Simulation summary

When an O atom (bonded to 2 Hf at 2.12 to 2.23 Å and 2 Zr at 2.20 to 2.33 Å; 3.2 Å from the defect's centre; 4.0 Å into the orthorhombic Hf0.5Zr0.5O2 from the electrode's outer plane that the polarization points towards) at interstitial O (1.9 Å into the orthorhombic Hf0.5Zr0.5O2 from the electrode's outer plane that the polarization points towards) in a stack of orthorhombic Hf0.5Zr0.5O2 between W(001) electrodes with 6.0 more O per nm² is calculated with r2SCAN ΔSCF (remark: atoms' shifts narrowly missed their lab check; one small model of the interface; the stack has a lower, rebuilt form; includes a wider rearrangement of the stack; the shift's zero is unsure by a few tenths of an eV), the O 1s core-level shift from the average 3–5.5 Å-from-metal line of undefected orthorhombic Hf0.5Zr0.5O2 is -0.06 eV.